Simulation summary

formula, space group, method, E_f [eV/atom]
CuPd3Ba4, "Pmm2, #25", r2SCAN, -0.45
Ag4Y3Sr, "P4/mmm, #123", r2SCAN, -0.27
YZr2Pd9, P4/mmm, r2SCAN, -0.87
Au3Sb2, "C2/c, #15", r2SCAN, 0.01
TlCsSiSeS2, "C2/m, #12", r2SCAN+rVV10, -0.99
Mn4LaSe8, "R-3m, #166", r2SCAN+rVV10, -0.96
SnZnCs2Cl6, "Fm-3m, #225", r2SCAN+rVV10, -1.77
C10H13NO4, "P-1, #2", r2SCAN+rVV10, -0.38